Calculated properties

According to B3LYP-D4/C-PCM, the second transition state in the aqueous oxidation of the Si-H bond of SiH2(GeH3)-H (a cluster model of SiGe) by peracetic acid with HF (3 further explicit waters, etchant at 1 mol/L, its parts already together, multistep oxidation; at this point: H-O forms, Si-H breaks and O-O breaks) has an interatomic distance r(Si-H) for the bond to the departing group of 1.554 Å and a magnitude of the imaginary vibrational frequency of 587 cm-1.

According to B3LYP-D4/C-PCM, the first intermediate in the aqueous cleavage of the Si-H bond of SiF3-H by F⁻ with NH4⁺ (3 further explicit waters, etchant at 1 mol/L, its parts already together, associative path; at this point: adduct) has an interatomic distance r(Si-H) for the bond to the departing group of 1.469 Å.

At the B3LYP-D4/C-PCM level, the third transition state in the aqueous cleavage of the Si-H bond of Si-H at a corner of a ten-atom cage cut from silicon and capped with H, as on a (111) face (a cluster model of silicon) by NH2O⁻ (3 further explicit waters, etchant at 1 mol/L, associative path; at this point: H transfer) shows an interatomic distance r(Si-H) for the bond to the departing group of 4.388 Å and a magnitude of the imaginary vibrational frequency of 1183 cm-1.

At the ωB97X-D3(BJ) level, the gas-phase oxidative addition Ru(Me-amd)2(CO) + SiH2Cl2 → RuH(Me-amd)2(SiHCl2)(CO) (Me-amd: N,N'-dimethylacetamidinate) (remark: the bond is only partly broken in the product) shows a Si···H distance for the cleaved bond in the product of 1.78 Å, a residual Si···H Mayer bond order in the product after cleavage of that bond of 0.39, a newly formed Ru–Si bond distance in the product of 2.35 Å, a Mayer bond order of the new Ru-Si bond in the product of 0.68, a newly formed Ru–H bond distance in the product of 1.61 Å and a Mayer bond order of the new Ru-H bond in the product of 0.59.